When a substitutional nitrogen impurity (N_O) in low-density (5.24 g cm⁻³) amorphous InGaZnO₄ (where the host O had bonds of 1.91 Å to Ga, 1.95 Å to Zn and 2.17 Å to In) is calculated with r2SCAN (remark: a learned potential made the glass; not checked against measurements, and a related check on crystals missed; the RPA puts such levels lower in energy; one site in one model), the E_CBM - E(1-/1+) is 1.28 eV.